DFT results

AuNb2Se6 (C2/m) by r2SCAN+rVV10 => colour CIELAB (L*) 68, colour CIELAB (a*) -2, colour CIELAB (b*) 1, colour CIELAB (C*) 3
Ca₄PdAl₃ (Pmm2, no. 25) by r2SCAN => energy of formation -0.4 eV per atom
La6Sb2AsSe3 (C2/m) by r2SCAN+rVV10 => elastic constant (C44) 70.7 GPa, elastic constant (C55) 30.1 GPa, elastic constant (C66) 26.4 GPa, elastic constant (C15) 20.5 GPa, elastic constant (C25) -10.4 GPa, elastic constant (C35) -8.0 GPa
CaPd₅Sn₃ (Cmcm, no. 63) by r2SCAN => volume 21 Å³ per atom
HgAsP (P1̄, no. 2) by r2SCAN+rVV10 => bulk modulus 32 GPa
ReNCl₄ (rhenium nitride tetrachloride) (I4, no. 79) by r2SCAN+rVV10 => quadrupole coupling size (N) 3.63 MHz, highest NQR line (N) 2.72 MHz, field gradient Vzz (Cl) 15.8 ×10²¹ V/m², field gradient's asymmetry (Cl) 0.55, quadrupole coupling size (Cl) 31.2 MHz, highest NQR line (Cl) 16.4 MHz
Rb₃Sc(BO₃)₂ (P3̄m1, no. 164) by r2SCAN => volume 15 Å³ per atom
NiRh2B (Pnma) by r2SCAN => volume 11 Å³ per atom
Mg₆PtAg₂ (P3̄m1, no. 164) by r2SCAN => colour CIELAB (L*) 92, colour CIELAB (a*) -1, colour CIELAB (b*) 2, colour CIELAB (C*) 2
Zr₃Pd₃In₂Al (Amm2, no. 38) by r2SCAN => interband ε2 (3 eV) 14, interband ε2 (5 eV) 11
Ba₂Sr₂Ca₃ (P1̄, no. 2) by r2SCAN => electrons per atom (filled shells, Ba 5p) 6.0, band centre from the Fermi level (filled shells, Ba 5p) -14.48 eV
Sr4AlSb4 (P42/nmc) by r2SCAN+rVV10 => unscreened plasma energy of free electrons 1.70 eV, least unscreened plasma energy over polarisations 1.59 eV, lowest plasmon 12.14 eV, sunlight absorbed by an opaque piece 71 %, daylight through a 10 nm film 54 %, width of hyperbolic range 0.00 eV
NaCuZr₂F₁₁ (P1̄, no. 2) by r2SCAN => elastic constant (C11) 44.9 GPa, elastic constant (C12) 18.7 GPa, elastic constant (C13) 28.5 GPa, elastic constant (C22) 60.1 GPa, elastic constant (C23) 32.9 GPa, elastic constant (C33) 134 GPa
Ca₃Cr₂O₈ (calcium chromate(V)) (C2, no. 5) by r2SCAN+U => site moments (Cr) 0.78 μB
MnPd8Bi2 (Immm) by r2SCAN => field gradient Vzz (Mn) -0.44 ×10²¹ V/m², field gradient's asymmetry (Mn) 0.20, quadrupole coupling size (Mn) 3.50 MHz, highest NQR line (Mn) 1.04 MHz, field gradient Vzz (Bi) -18.7 ×10²¹ V/m², field gradient's asymmetry (Bi) 0.56
RbNaNpF₆ (P3̄1c, no. 163), 237Np Mössbauer spectrum by r2SCAN => isomer shift against NpAl2 (Np) -7 mm/s
Sr₂BN₂I (P2₁/m, no. 11) by r2SCAN => distance to the next valence band 0.00 eV
Pb₃EuI₈ (R3̄m, no. 166) by HSE06 => calculated band gap 2.2 eV
ordered Rb₀.₅Na₀.₅MgP (P4mm, no. 99) by r2SCAN+rVV10 => electron mass (in the ab plane) 0.23 m_e, electron mass (along c) 0.31 m_e
Na₂Sb₄O₇ (C2/c, no. 15) by r2SCAN => elastic constant (C11) 36.4 GPa, elastic constant (C12) 9.9 GPa, elastic constant (C13) 8.4 GPa, elastic constant (C22) 41.4 GPa, elastic constant (C23) 27.8 GPa, elastic constant (C33) 66.4 GPa
Sr₂Ir₄GeSb₃ (P4̄m2, no. 115) by r2SCAN => states at the Fermi level 0.40 per eV per atom
CaPt₂ZnGa (I4̄m2, no. 119) by r2SCAN => states at the Fermi level per eV per atom of its element (Ca 3d) 0.23, states at the Fermi level per eV per atom of its element (Pt 5d) 0.24, states at the Fermi level per eV per atom of its element (Zn 3d) 0.010, states at the Fermi level per eV per atom of its element (Ga 4s) 0.085, states at the Fermi level per eV per atom of its element (Ga 4p) 0.49
PtSn₅ (I4/mcm, no. 140) by r2SCAN => states at the Fermi level 0.51 per eV per atom
CaAg3Ga2 (P6/mmm) by r2SCAN => mean Bader charge (Ca) 1.44 e, mean Bader charge (Ag) -0.46 e, mean Bader charge (Ga) -0.02 e
Cs₂Sn₃Se₇ (C2/c, no. 15) by r2SCAN+rVV10 => calculated least direct gap 1.80 eV, calculated band gap with spin-orbit coupling 1.77 eV
MgZr3 (Pmmn) by r2SCAN => interband ε2 (0.5 eV) 75, interband ε2 (0.75 eV) 58, interband ε2 (1 eV) 48, interband ε2 (1.25 eV) 40, interband ε2 (1.5 eV) 29, interband ε2 (2 eV) 24
Sc₃Rh₄Sb (R3̄m, no. 166) by r2SCAN => unscreened plasma energy of free electrons 3.11 eV, lowest plasmon 13.19 eV, sunlight absorbed by an opaque piece 50 %, daylight through a 10 nm film 30 %, width of hyperbolic range 0.00 eV, mean interband ε2 from 800 to 2500 nm 30
Ba7Sb3O2 (I4/mmm) by r2SCAN+rVV10 => permittivity at 633 nm (ε1) 9.1, permittivity at 633 nm (ε2) 3.4
TiNbSi₂As₂ (P4mm, no. 99) by r2SCAN => elastic constant (C11) 278 GPa, elastic constant (C12) 92.9 GPa, elastic constant (C13) 71.7 GPa, elastic constant (C33) 304 GPa, elastic constant (C44) 85.2 GPa, elastic constant (C66) 145 GPa
Rb₂SnP₂ (Ibam, no. 72) by r2SCAN+rVV10 => mean Bader basin volume (Rb) 31.1 Å³, mean Bader basin volume (Sn) 20.9 Å³, mean Bader basin volume (P) 42.0 Å³
La2Zn5Ge3 (Ibam) by r2SCAN => electrons per atom (filled shells, Ge 4s) 1.5, band centre from the Fermi level (filled shells, Ge 4s) -9.11 eV, electrons per atom (filled shells, Ge 4p) 3.5, band centre from the Fermi level (filled shells, Ge 4p) -3.32 eV
K₄EuP₂S₈ (Ibam, no. 72) by r2SCAN+rVV10 => elastic constant (C11) 55.3 GPa, elastic constant (C12) 9.1 GPa, elastic constant (C13) 18.5 GPa, elastic constant (C22) 44.1 GPa, elastic constant (C23) 14.6 GPa, elastic constant (C33) 52.0 GPa